CdGe4Te5 (I4/mmm) by revTPSS (remark: doubtful: it includes the strain energy of another functional's geometry) → heat of formation -0.13 eV per atom
tetragonal CaMg2Ag3 (#123) by PET-OMat-S (machine-learned potential) (remark: without LO-TO splitting) → ω_max(Γ) 217 cm^-1